DFT results

* ZrSi2-type HfSi2: M06-SX electronic density of states near the Fermi level (within about 0.2 eV) 0.195 states/eV per atom
* TiPdAu (I4mm, tetragonal), (110) plane strained biaxially by -1.5%, remaining dimensions unchanged: SCAN electronic density of states near the Fermi level (within about 0.2 eV) 0.413 states/eV per atom, average Fermi velocity 4.362 10⁵ m/s, energy relative to the unstrained structure 10.47 meV atom⁻¹, mean in-plane stress σ∥ (positive = tensile) -7.764 GPa
* TiNi2Ga (P4/mmm, tetragonal): vdW-DF-C09 electronic density of states near the Fermi level (within about 0.2 eV) 0.764 states/eV per atom, average Fermi velocity 2.711 10⁵ m/s
* Sc4C2SbP (P-6m2, hexagonal): GGA-PBEsol electronic density of states near the Fermi level (within about 0.2 eV) 0.292 states/eV per atom, arithmetic mean of the Voigt and Reuss shear moduli 55.08 GPa, Young's modulus (Voigt–Reuss–Hill average) 141.8 GPa, C11 170.3 GPa, C12 97.97 GPa, C13 61.19 GPa
* Ni3Sn4 (C2/m, monoclinic), under an applied pressure of 15 GPa: DFT-LDA electronic density of states near the Fermi level (within about 0.2 eV) 0.347 states/eV per atom
* Sc2CoAg (P4/mmm, tetragonal): GGA-PBEsol electronic density of states near the Fermi level (within about 0.2 eV) 0.721 states/eV per atom, average Fermi velocity 3.893 10⁵ m/s, spin polarisation in the vicinity of the Fermi level 1.21 %, max. atomic spin moment ms 0.522 μ_B
* Zr3Co (Cmcm, orthorhombic): GGA-PBEsol electronic density of states near the Fermi level (within about 0.2 eV) 1.138 states/eV per atom
* Y4SbP2Se (P2/m, monoclinic), in the Y4AsP2Se lattice: r²SCAN electronic density of states near the Fermi level (within about 0.2 eV) 0.223 states/eV per atom